Calculated properties

[PET-MAD-S 1.6 (machine-learned potential)] orthorhombic MgCdSe₂ (No. 38): G_Hill = 9.33 GPa, VRH Young's modulus = 24.93 GPa, Hill-averaged Poisson ratio = 0.337, longitudinal acoustic velocity (polycrystalline average) = 2.978 km s⁻¹, shear sound speed (polycrystalline) = 1.478 km s⁻¹, Debye temperature from elastic constants = 161.4 K
[hybrid DFT (HSE06)] Pb2GeO4 (Pnma): calculated smallest direct gap = 4.076 eV
[PET-OMAD-S (machine-learned potential)] Pt5AlGe (P4/mmm): G_Hill = 76.99 GPa, VRH Young's modulus = 206.3 GPa, elastic stiffness coefficient c11 = 297.1 GPa, elastic stiffness coefficient c12 = 176.9 GPa, elastic stiffness coefficient c13 = 175.6 GPa, elastic stiffness coefficient c33 = 279.0 GPa
[PET-OMat-S+D3(BJ) (machine-learned potential)] trigonal Cd₅BeSe₄Te₂ (No. 156): volume per atom = 28.6 Å³/atom
[optB88-vdW] CoGa2O6 (Pnnm), spins alternating (001) planes: electronic density of states near the Fermi level (within about 0.4 eV) = 0.582 states/eV per atom, largest local magnetic moment (spin contribution) = 1.062 μ_B
[DFT (r2SCAN)] cubic BaSrCrNbO₆ (No. 216), without spin polarization: ΔE vs. ferromagnetic start = 2134 meV per Cr atom
[DFT (PBEsol)] monoclinic YAlTa₂O₈ (No. 3): electron effective mass = 1.99 m_e
[rev-vdW-DF2] rhombohedral Ge₄SnS₄Te (No. 160): volume per atom = 23.5 Å³/atom
[PET-OMat-S (machine-learned potential)] orthorhombic Ti₄RuCu₃ (No. 25): volume per atom = 14.6 Å³/atom
[DFT (r2SCAN)] monoclinic HfNb₄ (No. 12): bulk elastic modulus = 157 GPa
[hybrid DFT (HSE06)] NbRu5NiAl5 (I-4m2): lowest Γ-point phonon frequency excluding acoustic modes (imaginary reported as negative) = 125.8 cm^-1
[MS-PBEl] rhombohedral CdGa₄Bi₄Se (No. 160), at p = 2 GPa: volume per atom = 30.6 Å³/atom
[DFT (r2SCAN)] orthorhombic Mg₆S₅Se (No. 21): formation enthalpy = -1.63 eV atom⁻¹
[hybrid DFT (HSE06)] tetragonal In₂CS (No. 115): calculated band gap Eg = 1.17 eV
[SevenNet-0 (machine-learned potential)] tetragonal La₂MnCo₃As₄ (No. 115): G_Hill = 35.06 GPa, VRH Young's modulus = 94.47 GPa, elastic stiffness coefficient c11 = 150.8 GPa, elastic stiffness coefficient c12 = 88.39 GPa, elastic stiffness coefficient c13 = 79.33 GPa, elastic stiffness coefficient c33 = 133.9 GPa
[G0W0+BSE] Li2BaSiO4 (I-42m), -2% biaxial strain in the (100) plane: reflectance R at λ = 589 nm = 8.148 %, n at 589 nm = 1.799